DFT results

| formula | system | method | remark | result |
|---|---|---|---|---|
| a-Nb2O5 | one Kr atom, at one supercell's bottleneck, with a closest Kr–O contact of 2.62 Å and its centre 1.54 Å from the nearest atom of the empty host | transition-state theory on r²SCAN+rVV10 | not checked against measurements; a learned potential made the glass; bonds of the glass change; the gas only turns or shifts at the saddle; uncertain by an order of magnitude or more; a real film may be far more permeable | decimal logarithm of the permeability P (mol m⁻¹ s⁻¹ Pa⁻¹) of that simulation cell in the dilute-gas limit at 25 °C -61.3; decimal logarithm of the permeability P (mol m⁻¹ s⁻¹ Pa⁻¹) of that simulation cell in the dilute-gas limit at 200 °C -44.0; decimal logarithm of the permeability P (mol m⁻¹ s⁻¹ Pa⁻¹) of that simulation cell in the dilute-gas limit at 400 °C -35.2 |
| reaction SiH2Cl2* → SiHCl2* + H* on Si-terminated CoSi2(111) precovered with 2.7 Me-amd per nm² | 1.49 nm² cell, Me-amd: N,N'-dimethylacetamidinate | harmonic transition-state theory on optB88-vdW//rev-vdW-DF2 | the same calculation in rev-vdW-DF2 missed its lab check on clean surfaces' barriers; the layer rearranges into a lower form than its reference; the layer has a lower arrangement that the search missed | log10 of the backward rate constant in site⁻¹ s⁻¹ at 300 °C and unit coverages 6.6 |
| bimolecular gas-phase exchange SiCl3CH2CH3 + Zn(C2H5)2 → SiCl2(CH2CH3)2 + Zn(C2H5)Cl | - | ωB97X-D3(BJ) | - | molar reaction entropy ΔrS at T = 298 K and p = 1 bar -17.4 J/(mol K); ΔZPE of reaction 3.6 kJ/mol |
| R3m phase of InGaZnO4 with titanium impurities occupying 4% of the zinc lattice sites (4.9×10²⁰ per cm³) | crystalline, separate Ga and Zn layers, periodic dopants (q = 0), undoped r2SCAN cell, w/o SOC | TASK on r²SCAN geometries | the same calculation in HSE06 missed its lab check | rigid-band optical mass m*_opt along c of the undoped crystal at matched electron density 0.444 m₀; rigid-band optical mass m*_opt perpendicular to c of the undoped crystal at matched electron density 0.415 m₀ |